{"compound": "Ta2RuNiSi2", "space_group": "R3m", "system": "(11-20) surface, 8.1 Å film", "method": "HSE", "calculated Eg^dir [eV]": 0.186}
{"compound": "Tl2KBr3", "space_group": "Immm, no. 71", "method": "HSE", "calculated Eg^dir [eV]": 3.740, "reciprocal of the direction-averaged inverse hole effective mass [m_0]": 0.678}